First-principles data

When C24H20CdN10O6 (No. 2) is calculated with r2SCAN+rVV10 shifted to the HSE06 gap, the refractive index at long wavelengths is 1.95, the electronic permittivity is 3.79, the refractive index at 589 nm is 2.10, the birefringence at long wavelengths is 0.901, the birefringence at 589 nm is 1.200 and the onset of direct absorption at 1 per μm is 3.13 eV. When Y3MnC3 (No. 63) is calculated with r2SCAN, the largest spin moment within a sphere is 0.88 μB. We ran r2SCAN+rVV10 on NpNBr (R-3m) and found that its hole mass (in the ab plane) is 1.3 m_e. We ran r2SCAN+rVV10 on LaZn2Sb2 (No. 164) and found that its interband ε2 (3 eV) is 14 and its interband ε2 (5 eV) is 8.8.